- tetragonal B2 Ga1 In1 N4 (I-42m), neutral vacancy on the nitrogen sublattice (V_{N}), 32-atom cell, from the pure elements: r2SCAN E_f 2.01 eV
- trigonal Co3 Ir1 Ni2 (P3m1): r2SCAN (remark: doubtful: it includes the strain energy of another functional's geometry) formation energy 0.05 eV per atom
- cubic Mo3 Pb1 (Pm-3n): r2SCAN density of states within about 0.4 eV of the Fermi energy 0.611 states/eV per atom
- trigonal F6 Li2 Te1 (P312): SevenNet-l3i5 (machine-learned potential) elastic stiffness constant C44 7.72 GPa, Poisson's ratio (Voigt–Reuss–Hill average) 0.404, polycrystalline longitudinal sound velocity 3.357 km/s, polycrystalline transverse sound velocity 1.345 km/s, θD from elastic constants 194.1 K